DFT results

r2SCAN+rVV10 predicts that monoclinic BiTeSe (C2/m, monoclinic) has a C46 of 4.3 GPa.

r2SCAN meta-GGA gives orthorhombic La3Pt3Zn (Cmcm, orthorhombic) a position of the reflectivity dip of 410 nm and a reflectance at the dip of 36 %.

r2SCAN+rVV10 gives triclinic C17H15N7O (P-1, triclinic) an effective mass of holes in a direction inclined at 10° to [1−11] of 1.7 mₑ and a hole effective mass at 18° from the normal to the ac plane of 12 mₑ.

r2SCAN meta-GGA predicts that tetragonal PdAg4Au5 (P4/mmm, tetragonal) has a plasma energy ħω_p of 7.40 eV, a r.m.s. Fermi speed of 11.0 ×10⁵ m/s, a product of electrical resistivity ρ and carrier mean free path λ of 10.6 ×10⁻¹⁶ Ω m², a lowest Drude plasma frequency of 6.98 eV, a maximum plasma frequency of 7.61 eV and a ρλ along the most favorable axis of 9.55 ×10⁻¹⁶ Ω m².

r2SCAN meta-GGA gives rhombohedral YGa3 (R-3m, rhombohedral) a ⟨V_Bader⟩(Y) of 15.9 Å^3 and a ⟨V_Bader⟩(Ga) of 20.2 Å^3.

r2SCAN meta-GGA gives tetragonal Fe4Ni5Pt4 (I4/m, tetragonal) a Fe spin moment magnitude (with SOC) of 3.26 Bohr magnetons, a Ni spin moment magnitude (with SOC) of 0.83 Bohr magnetons, a Pt spin moment magnitude (with SOC) of 0.36 Bohr magnetons and a total ms (with SOC) of 17.84 μB per formula unit.

r2SCAN meta-GGA predicts that Cr2VTe4 (C2/m) has a ρ × λ (worst axis) of 101 ×10⁻¹⁶ Ω m² and a degree of transport spin polarisation of 95 %.

r2SCAN+rVV10 shifted to the HSE06 gap predicts that RbKTe (Pnma) has a long-wavelength refractive index of 1.98, an optical permittivity ε_opt of 3.91, a n at 589 nm of 2.11, a static electronic birefringence of 0.018, a birefringence at 589 nm of 0.024 and a V-number of 8.8.